Computed values

α-Ge, Ge vacancy, at the measured lattice, charge -1, spin 1/2, about Cs symmetry, nucleus: Ge with 3 Ge at 2.51 to 2.53 Å, 3.35 Å from the atom with the most spin
functional: HSE
remark: probably depends on the cell's size; sensitive to the k-mesh
site spin magnetisation (Voronoi-cell integration): 0.015 electrons
integrated s spin density inside the atomic PAW sphere: 0.006 electrons
PAW-sphere p spin population of the atom: -0.001 electrons
d-orbital spin population in the atom's PAW sphere: 0.002 electrons

the gas-phase dissociative ionization e⁻ + Sn(SiCl3)Cl3 → Sn(SiCl3)Cl2 + Cl⁺ + 2 e⁻
functional: PBE0-D3(BJ)//ωB97X-D3(BJ)
remark: not checked against measurements
thermochemical onset at 0 K: 16.54 eV

aqueous oxidation of the Si-H bond of Si(SiH3)(CH3)(OH)-H (a cluster model of silicon with carbon) by peracetic acid, with 3 extra water molecules treated explicitly, 1 mol L⁻¹ etchant, oxidation via a multistep mechanism
functional: r²SCAN-D4/SMD//B3LYP-D4
remark: this method missed its lab check; the change with temperature is unreliable; a lower path may exist
common logarithm of the transition-state theory (TST) rate per bond per second in 1 molar etchant at 80 °C: -1.8

ferroelectric orthorhombic phase of ZrO2 with 12.5% Ge on cation sites, the dopants filling neighbouring cation layers perpendicular to [100] one after another, no applied stress, Zr28Ge4O64 supercell, polarization reversed uniformly by way of the tetragonal phase
functional: GGA-PBEsol
remark: not checked against measurements
switching barrier Eb: 40.9 meV per formula unit
ΔE between final and initial polarization states, E_final − E_initial, with dopants kept on their original sites: 1.9 meV per formula unit
spontaneous polarization Ps (half the switched charge along c): 38.4 μC cm⁻²

the gas-phase reaction Rh(C5Me5)(chd) + NH3 → Rh(NH2)(chd) + C5Me5H, chd: 1,3-cyclohexadiene
functional: PBE0-D3(BJ)
imaginary frequency of the transition state (absolute value): 562 cm⁻¹
interatomic distance between nitrogen and hydrogen in the transition state, for the bond that breaks: 1.490 Å
interatomic distance between rhodium and carbon in the transition state, for the bond that breaks: 3.085 Å
interatomic distance between carbon and hydrogen in the transition state, for the bond that forms: 1.232 Å
interatomic distance between rhodium and nitrogen in the transition state, for the bond that forms: 2.062 Å

amorphous In-Ga-Zn-O (In:Ga:Zn = 4:2:3), Zn atom (bonded to 4 O; 2.49 Å from the defect) at interstitial H (charge -1; as a hydroxyl; nearest metals Zn at 2.5 Å, Zn at 2.5 Å, In at 2.6 Å, In at 2.9 Å and In at 3.0 Å)
functional: r²SCAN
remark: such values missed their lab check; a learned potential made the glass; it may ionize in a larger cell; metals trap two of the electrons, and in HSE06 such forms are almost never as stable as charge +1
QCC C_Q for Zn-67: 41.5 MHz
ηQ: 0.41

SiO2 on Si0.75Ge0.25(001) strained to Si, Si dangling bond (backed by two Si and one Ge, a centre of the Pb family) near the interface, 0.9 Å into the Si0.75Ge0.25 from interface 1, total charge 0, reaction: Si• + NH3 → Si-NH2 + H
functional: HSE
remark: one path at one site in one model; the bonds that change differ from those named; the released atom ends up bonded, not free; may include a change elsewhere in the stack; the products have a lower arrangement; not checked against measurements
final-state energy relative to the isolated neutral dangling bond and gas-phase NH3: 0.27 eV

interstitial Ru impurity in hydrogenated silicon nitride dielectric (amorphous SiN:H, [H] = 20 at.%), q = +3 e, Fermi level in mid-gap, arithmetic mean over the global-minimum sites of the cells
functional: r²SCAN+rVV10 on r²SCAN geometries
remark: not checked against measurements; the glass is a bond-switching model; charge or spin leaves the guest in some cells; an electronic state is unsure; the guest binds to a flaw of the glass in some cells
heat of solution relative to bulk Ru: 6.57 eV
incorporation energy relative to an isolated Ru atom: -0.10 eV

amorphous In-Ga-Zn-O (In:Ga:Zn = 2:1:2), In atom (neighbours O at 2.08, 2.09, 2.13, 2.27 and 2.33 Å; nearest metal Zn at 2.93 Å; 2.43 Å from the defect) at an O vacancy (charge +1; the missing O was bonded to 3 In and 1 Ga; nearest metals Ga at 1.8 Å, In at 2.4 Å, In at 2.4 Å, In at 2.5 Å and Ga at 3.6 Å)
functional: LAK on r²SCAN geometries
remark: a learned potential made the glass; this form is never the stable one in HSE06
local s spin magnetization inside the PAW sphere: 0.000 electrons
atomic p spin population (PAW sphere): 0.001 electrons
d-orbital spin population in the atom's PAW sphere: 0.003 electrons

α-cristobalite SiO2(101) surface with 2.4 OSi(CH3)3 and 2.4 OH groups per nm², reacted F2 (split into F (on Si) and CH3F (with CH3 from the slab, with no bond to the surface)), coverage = 0.61/nm2
functional: r²SCAN on r²SCAN+rVV10 geometries
remark: one of several forms of this termination; other products may be lower
ΔE_vac relative to the adsorbate-free surface: 0.00 eV

monoclinic ZrO2 [P21/c, #14], O vacancy, lowest-energy configuration for each charge state
functional: HSE
remark: the supercell may bias an open shell's anisotropy; not checked against measurements
Fermi level above EV at which the stable charge state changes between +2 and +1, for a hydrostatic volume change of -1.5%: 3.645 eV
Fermi level above EV at which the stable charge state changes between +2 and +1, for a hydrostatic volume change of +1.5%: 3.718 eV
ε(+2/+1) − E_VBM at -2% biaxial (001) strain: 3.740 eV
ε(+2/+1) − E_VBM at +2% biaxial (001) strain: 3.691 eV
thermodynamic transition level ε(+2/+1) relative to the valence band maximum, uniaxial stress along [100] giving -1% strain: 3.685 eV
thermodynamic transition level ε(+2/+1) relative to the valence band maximum, uniaxial stress along [100] giving +1% strain: 3.667 eV

gaseous ZnEt(NEt2), name: (diethylamido)(ethyl)zinc
functional: ωB97M-V without VV10//ωB97X-D3(BJ)
dipole moment: 0.10 D

gas-phase reaction Al(N(CH3)2)2(MeCp) → Al(cyclo[C(CH2)CHCHCHCH])(N(CH3)2) + HN(CH3)2
functional: transition-state theory on ωB97M(2)//PBE0-D3(BJ) with Lindemann falloff
remark: the same calculation in ωB97M-V missed its lab check on main-group rates; the saddle lies below the separated products
upper-limit log10 k (k in s⁻¹) at 300 °C with 100 Pa of N2 as bath gas: -1.9

gas-phase reaction HfI4 + Si(OCH3)(OSiH3)3 → Hf(OSi(OSiH3)3)I3 + CH3I, second reactant: a molecular model of a methoxy group; surface modeled: silica
functional: ωB97M-V//ωB97X-D3(BJ)
remark: not checked against measurements; another of the model's groups binds in the highest saddle, which may lie too low
298 K activation enthalpy for the singlet channel measured from the separated-reactant asymptote: 108.9 kJ/mol

Cl substituting for Co at the coincidence interface of B20 CoSi(001) with O-terminated α-quartz SiO2(0001), substituting on the most open Co site, one solute atom per 1.54 nm², matched at 8:7 surface cells, rotated by 0°, SiO2 strained by 2.9% and 1.8%
functional: r²SCAN
remark: not checked against measurements; an idealized interface, with no sites tried inside the SiO2; the partner has distorted; the host has moments that may be an artifact; the interface was relaxed in a higher electronic state; the solute relaxes over 1 Å off that site
segregation energy relative to a substitutional site in bulk CoSi (negative = favorable segregation): -7.27 eV

Al(CH3CH(CH2)CH3)Cl on the Al-terminated Al3Ta(110) surface
functional: optB88-vdW//rev-vdW-DF2
remark: the same calculation in rev-vdW-DF2 missed its lab check
E_f (vs. Al(s), CH4(g), HCl(g), H2(g)): 0.13 eV

monoclinic HfO2 [P21/c], interstitial Ti, charge +3, spin 1/2, about C1 symmetry, nucleus: Hf with 7 O at 1.99 to 2.34 Å and 1 Ti at 2.57 Å, 2.57 Å from the atom with the most spin
functional: DD-PBE0 on HSE06 geometries
site spin magnetisation (Voronoi-cell integration): 0.061 electrons

second transition state in the aqueous oxidation of the Si-H bond of Si(SiH3)(PH2)(OH)-H (a cluster model of silicon with phosphorus) by H2O2, 3 further explicit waters, etchant at 1 mol/L, multistep oxidation; at this point: H-O forms, Si-H breaks, O-O breaks and H transfer
functional: B3LYP-D4/C-PCM
Si(central)–H(leaving) bond length: 1.602 Å
modulus of the imaginary frequency ωi: 592 cm⁻¹

gaseous acac, name: the neutral radical of the acetylacetonato ligand
functional: ωB97M-V without VV10//ωB97X-D3(BJ)
remark: not checked against measurements
mean electronic polarisability at zero frequency: 10.3 Å³

NH3/Ti5Si3(0001), Si/Ti-terminated surface, supercell area of 1.44 nm²
functional: rev-vdW-DF2
remark: not checked against measurements; a forced packing, past saturation; the program warned about an electronic state
mean adsorption energy (per adsorbate, negative for favorable adsorption) at a surface density of 6.9 nm⁻²: -0.78 eV

Ni2Al3 intermetallic [P-3m1, #164], hop of a host Ni atom into an adjacent Ni vacancy, hop length 4.15 Å, hop vector (0.33, 0.67, 0.71) in units of the lattice vectors a, b, c
functional: GGA-PBEsol
remark: not checked against measurements; the jump passes through an intermediate minimum
saddle-point energy relative to the initial state: 2.43 eV

low-density amorphous InGaZnO4 (4.75 g/cm³), O atom (bonded to 1 In, 1 Ga and 1 Zn at 1.83 to 2.09 Å), quenched structure 2, no defects
functional: r²SCAN
remark: such values missed their lab check; a learned potential made the glass
¹⁷O NMR quadrupolar coupling parameter C_Q: 4.90 MHz
ηQ: 0.42

amorphous Si2N2O with one added Ru atom, mean over the most stable site of each cell
functional: HSE06 on r²SCAN geometries
remark: not checked against measurements; a learned potential made the glass; the guest binds to a flaw of the glass in some cells; inside a band
E(+3/+2) - E_VBM: -0.49 eV

hexagonal La2O3 [P-3m1, #164], H-N pair (H_i–N_O), 0 charge state, on the 6-fold coordinated O site (O–La = 2.73 Å)
functional: r²SCAN
mean Bader charge per atom for 3 La atoms lying 2.6 Å from the defect center: 2.06 e
mean Bader charge per atom for 3 O atoms lying 2.8 Å from the defect center: -1.37 e
mean Bader charge per atom for 3 La atoms lying 3.0 Å from the defect center: 2.08 e
mean Bader charge per atom for 3 O atoms lying 3.5 Å from the defect center: -1.36 e
mean Bader charge per atom for 2 O atoms lying 4.2 Å from the defect center: -1.37 e
mean Bader charge per atom for 3 O atoms lying 4.9 Å from the defect center: -1.36 e